- SiHF adsorbed on Ir(111): rev-vdW-DF2 nearest-neighbour Si_ads–Ir_surf distance 2.36 angstrom, length of the F–Si bond in the adsorbed state 1.62 angstrom, length of the Si–H bond in the adsorbed state 1.50 angstrom
- ring species cyclo[C(CH2CH3)(Si)CHCHCHCH] adsorbed on Si-terminated IrSi(011), axes ordered b < a < c: rev-vdW-DF2 nearest-neighbour Si_ads–Ir_surf distance 2.32 angstrom, shortest bond from adsorbate Si to surface Si 2.75 angstrom, nearest-neighbour C_ads–Si_surf distance 1.96 angstrom, longest intra-adsorbate C-C bond length 1.57 angstrom, length of the C–Si bond in the adsorbed state 1.98 angstrom